{"formula": "molybdenum", "sg": "Im-3m, No. 229", "case": "pair of substitutional ruthenium (replacing molybdenum) and interstitial oxygen atoms, 108-site cell, d_pair = 2.95 Å, 2 host neighbors in common, CN(O–Mo) = 4", "xc": "DFT (r2SCAN)", "shortest O-Mo interatomic distance [angstrom]": 1.96}